We ran DFT (PBE) on orthorhombic O3 Sn1 Sr1 [Imma, no. 74] and found that its energy difference ΔE with respect to the I4/mcm phase is -6.65 meV/atom.

We ran DFT (PBEsol) on SnSi2O6 [C2] (-1.6% biaxial strain in the (001) plane) and found that its cell length a is 9.051 angstrom, its b lattice parameter is 4.792 angstrom, its unit-cell parameter c is 5.724 angstrom, its density is 3.624 g/cm3, its average nearest-neighbor distance is 1.662 angstrom and its distance from silicon to the closest atom in its first coordination shell is 1.623 angstrom.

We ran r2SCAN meta-GGA on rhombohedral Ga1 Li2 Mn3 O8 [R3̄m, no. 166] (at a pressure of 4 GPa) and found that its volume strain εV is -2.492 %.

When HfTiO4 [I41/a] is calculated with DFT-LDA, the density is 7.899 g/cm3, the average nearest-neighbor distance is 1.883 angstrom, the cell length a is 4.889 angstrom, the unit-cell parameter c is 10.21 angstrom and the minimum nearest-neighbour distance for Ti is 1.838 angstrom. Experiment gives HfTiO4 (Pbcn) a density of 7.21 g/cm³.